## hafnium zirconium tin oxide HfZr₂SnO₈ (P-4m2, tetragonal)
GGA-PBE results
ΔH_f: -2.96 eV/atom

## indium gallium aluminum arsenide In₂Ga₃AlAs₆ (P3m1, trigonal)
PBE+D3(BJ) results
ΔH_f: -0.28 eV/atom